First-principles data

Calculations on an O atom (neighbours Ga at 1.95 Å (which has 4 O), Ga at 1.99 Å (4 O), Zn at 2.11 Å (5 O), In at 2.33 Å (5 O); 1.64 Å from the defect) at an O vacancy (charge +2; the missing O was bonded to 2 In, 1 Ga and 1 Zn; nearest metals Ga at 1.6 Å, Zn at 1.9 Å, In at 2.5 Å, In at 2.7 Å and In at 3.3 Å) in amorphous In-Ga-Zn-O (In:Ga:Zn = 2:1:2) with r²SCAN with half a core hole (remark: such values missed their lab check; a learned potential made the glass; includes a lasting rearrangement of the glass) yield a defect-induced shift of the same atom's O K-edge onset of -1.11 eV and a defect-induced shift of the same atom's O K-edge absorption centroid of -0.32 eV.
Calculations on an O atom (neighbours Zn at 1.90 Å (which has 4 O), Zn at 1.95 Å (4 O), In at 2.09 Å (5 O), Zn at 2.09 Å (5 O); 3.29 Å from the defect) at an O vacancy (charge 0; the missing O was bonded to 1 In, 1 Ga and 1 Zn; nearest metals Ga at 1.6 Å, In at 2.4 Å, Zn at 2.5 Å, Zn at 2.8 Å and In at 3.0 Å) in a-InGaZnO$_{4}$ (cooling rate 270 K/ps) with LAK with a full core hole on r²SCAN geometries (remark: such values missed their lab check; a learned potential made the glass; it may ionize in a larger cell) yield a defect-induced shift of the same atom's O K-edge onset of -0.34 eV and a defect-induced shift of the same atom's O K-edge absorption centroid of 0.11 eV.
With r²SCAN with a full core hole, we obtain for an O atom (of a hydroxyl; neighbours Ga at 1.83 Å (which has 4 O), In at 2.18 Å (5 O); H at 0.986 Å; 0.99 Å from the defect) at interstitial H (charge +1; as a hydroxyl; nearest metals Ga at 2.3 Å, Ga at 2.5 Å, Zn at 2.6 Å, In at 2.7 Å and Zn at 3.2 Å) in amorphous In-Ga-Zn-O (In:Ga:Zn = 2:2:1) (remark: such values missed their lab check; a learned potential made the glass) a defect-induced shift of the same atom's O K-edge onset of 1.10 eV and a defect-induced shift of the same atom's O K-edge absorption centroid of 0.82 eV.
With LAK with a full core hole on r²SCAN geometries, we obtain for an O atom (neighbours Ga at 1.89 Å (which has 3 O), Ga at 1.89 Å (4 O), Zn at 1.95 Å (4 O); 3.06 Å from the defect) at an O vacancy (charge 0; the missing O was bonded to 3 Ga; nearest metals Ga at 1.3 Å, Ga at 1.8 Å, Ga at 2.9 Å, Zn at 3.4 Å and Ga at 3.5 Å) in amorphous Ga-Zn oxide (Ga:Zn = 2:1) (remark: such values missed their lab check; a learned potential made the glass; includes a lasting rearrangement of the glass) a defect-induced shift of the same atom's O K-edge onset of -0.38 eV and a defect-induced shift of the same atom's O K-edge absorption centroid of 0.17 eV.
Calculations on an O atom (neighbours Zn at 1.97 Å (which has 4 O), Zn at 2.01 Å (4 O), Zn at 2.01 Å (4 O), Zn at 2.10 Å (4 O); 2.02 Å from the defect) at an O vacancy (charge +2; the missing O was bonded to 4 Zn; nearest metals Zn at 1.9 Å, Zn at 2.0 Å, Zn at 2.1 Å, Zn at 2.9 Å and Zn at 3.3 Å) in amorphous In-Zn oxide (In:Zn = 1:5) with LAK with a full core hole on r²SCAN geometries (remark: such values missed their lab check; a learned potential made the glass) yield a defect-induced shift of the same atom's O K-edge onset of 0.48 eV and a defect-induced shift of the same atom's O K-edge absorption centroid of -0.18 eV.
With LAK with a full core hole on r²SCAN geometries, we obtain for an O atom (neighbours Zn at 2.13 Å (which has 4 O), In at 2.16 Å (6 O), In at 2.16 Å (5 O), In at 2.24 Å (6 O); 1.73 Å from the defect) at an O vacancy (charge +2; the missing O was bonded to 3 In and 1 Zn; nearest metals Zn at 2.0 Å, In at 2.4 Å, In at 2.5 Å, In at 2.6 Å and In at 3.3 Å) in amorphous indium-zinc oxide (2:1 In:Zn) (remark: such values missed their lab check; a learned potential made the glass) a defect-induced shift of the same atom's O K-edge onset of 0.13 eV and a defect-induced shift of the same atom's O K-edge absorption centroid of -0.55 eV.
With r²SCAN with half a core hole, we obtain for an O atom (neighbours Ga at 1.81 Å (which has 4 O), Zn at 1.83 Å (3 O), Zn at 1.96 Å (4 O); 2.87 Å from the defect) at an O vacancy (charge +2; the missing O was bonded to 1 In, 1 Ga and 1 Zn; nearest metals Zn at 2.4 Å, Ga at 2.8 Å, In at 2.9 Å, Ga at 3.1 Å and Ga at 3.2 Å) in amorphous In-Ga-Zn-O (In:Ga:Zn = 1:2:1) (remark: such values missed their lab check; a learned potential made the glass) a defect-induced shift of the same atom's O K-edge onset of -0.68 eV and a defect-induced shift of the same atom's O K-edge absorption centroid of -0.15 eV.
Calculations on an O atom (neighbours Ga at 1.82 Å (which has 4 O), Zn at 1.99 Å (4 O), In at 2.10 Å (5 O); 2.57 Å from the defect) at an O vacancy (charge +2; the missing O was bonded to 2 In and 1 Ga; nearest metals In at 1.4 Å, In at 2.5 Å, Zn at 2.9 Å, Ga at 3.0 Å and Zn at 3.3 Å) in amorphous In-Ga-Zn oxide (In:Ga:Zn = 5:1:3) with r²SCAN with half a core hole (remark: such values missed their lab check; a learned potential made the glass; includes a lasting rearrangement of the glass) yield a defect-induced shift of the same atom's O K-edge onset of -0.63 eV and a defect-induced shift of the same atom's O K-edge absorption centroid of -0.01 eV.
With LAK with a full core hole on r²SCAN geometries, we obtain for an O atom (neighbours Zn at 1.89 Å (which has 3 O), Zn at 2.06 Å (4 O), Zn at 2.06 Å (4 O), In at 2.25 Å (5 O); 1.57 Å from the defect) at an O vacancy (charge +2; the missing O was bonded to 1 In and 3 Zn; nearest metals Zn at 2.1 Å, Zn at 2.1 Å, In at 2.5 Å, Zn at 2.8 Å and In at 3.3 Å) in amorphous indium-zinc oxide (1:3 In:Zn) (remark: such values missed their lab check; a learned potential made the glass) a defect-induced shift of the same atom's O K-edge onset of 0.20 eV and a defect-induced shift of the same atom's O K-edge absorption centroid of 0.14 eV.
With r²SCAN with half a core hole, we obtain for an O atom (of a hydroxyl; neighbours Zn at 1.93 Å (which has 5 O), In at 2.10 Å (6 O); H at 0.973 Å; 0.97 Å from the defect) at interstitial H (charge +1; as a hydroxyl; nearest metals Zn at 2.6 Å, Ga at 2.8 Å, In at 2.8 Å, In at 2.8 Å and Ga at 2.9 Å) in amorphous In-Ga-Zn-O (In:Ga:Zn = 2:1:3) (remark: such values missed their lab check; a learned potential made the glass; includes a lasting rearrangement of the glass) a defect-induced shift of the same atom's O K-edge onset of 1.07 eV and a defect-induced shift of the same atom's O K-edge absorption centroid of 1.27 eV.
Calculations on an O atom (neighbours Ga at 1.87 Å (which has 4 O), Zn at 1.88 Å (3 O), In at 2.07 Å (5 O); 3.83 Å from the defect) at an O vacancy (charge 0; the missing O was bonded to 2 In, 1 Ga and 1 Zn; nearest metals In at 1.8 Å, Zn at 1.9 Å, In at 2.3 Å, Zn at 3.2 Å and Ga at 3.2 Å) in amorphous In-Ga-Zn-O (In:Ga:Zn = 1:3:2) with r²SCAN with a full core hole (remark: such values missed their lab check; a learned potential made the glass; includes a lasting rearrangement of the glass) yield a defect-induced shift of the same atom's O K-edge onset of -0.42 eV and a defect-induced shift of the same atom's O K-edge absorption centroid of 0.36 eV.
Calculations on an O atom (neighbours Ga at 1.88 Å (which has 4 O), Ga at 1.88 Å (5 O), In at 2.20 Å (5 O); 2.26 Å from the defect) at an O vacancy (charge +2; the missing O was bonded to 2 In and 2 Ga; nearest metals In at 2.0 Å, Ga at 2.3 Å, Ga at 2.4 Å, In at 2.5 Å and In at 3.5 Å) in amorphous indium-gallium oxide (1:2 In:Ga) with r²SCAN with a full core hole (remark: such values missed their lab check; a learned potential made the glass) yield a defect-induced shift of the same atom's O K-edge onset of -0.22 eV and a defect-induced shift of the same atom's O K-edge absorption centroid of 0.22 eV.